Calculated properties

We ran r2SCAN meta-GGA on Sr3Ni4Ir2As6 (Immm) and found that its electrons per atom (filled shells, As 4p) is 3.9 and its band centre from the Fermi level (filled shells, As 4p) is -4.22 eV.